Calculated properties

Compound	Method	Remark	Result
BiCuS₂(001) (Pnma) deposited on CsAu(100) (Pm3̄m)	r2SCAN+rVV10	-	ideal work of separation 0.637 J/m^2; shortest film–substrate distance 2.52 Å; interface dipole (ID) 0.171 eV
Bi₄Si₃O₁₂(100) (I4̄3d) deposited on PtS(101) (P4₂/mmc)	r2SCAN+rVV10	-	ideal work of separation 1.05 J/m^2; shortest film–substrate distance 2.03 Å; interface dipole (ID) -0.560 eV
InGaSb₂(100) (P4̄m2) [zincblende (110)] deposited on GeSe(100) (Pnma)	r2SCAN+rVV10	-	ideal work of separation 0.326 J/m^2; shortest film–substrate distance 3.04 Å; interface dipole (ID) -0.198 eV
Im-3m Mo(110) on R-3m GeSb2Te4(0001)	r2SCAN+rVV10	this method failed a lab check: work of separation	ideal work of separation 1.88 J/m^2